DFT results

Nb4Si3GeS4 in I-42m by r2SCAN+D3(BJ) → ΔH_f -0.8 eV/atom